Simulation summary

formula & case & functional & net Bader charge of one oxygen atom located 4.6 Å from the centre of the defect [e] \\
\hline
alpha-quartz silica & F at the O position next to Mg at the Si position, charge state -1 & r2SCAN & -1.62 \\